DFT results

crystal; space group; case; theory; remark; result
Tm2Ti2O7; Fd-3m, #227; Tm_{Ti}; r²SCAN with HSE06 band edges; further charges may be stable; emission linewidth at room temperature for electron capture by the 0 charge state 0.64 eV
2H-MoS2; P6_3/mmc, #194; Cl_{i}, growth conditions giving the lowest defect formation energy; r²SCAN+rVV10 with HSE06 band edges; -; "E_f(q = +1, E_F = E_VBM) 3.41 eV; E_f(q = -1, E_F = E_VBM) 4.48 eV"
α-quartz SiO2; P3221; Zr on Si's site next to a vacancy of Si; hybrid DFT (HSE06); "Zr_Si–v_Si(-2) can rearrange into a lower defect; Zr_Si–v_Si(-2) may not be converged; Zr_Si–v_Si can rearrange into a lower defect; the host may rearrange around v_Si(-2)"; complex binding energy for Zr_{Si}[0] + V_{Si}[2−] → (Zr_{Si}–V_{Si})[2−] (isolated defects minus complex) 2.54 eV
CsCl; -; Cs migration by the vacancy mechanism, CsCl-type, charge -1; RPA+ on HSE06's orbitals; not checked against measurements; E_mig for a single NN jump of 4.14 Å 0.39 eV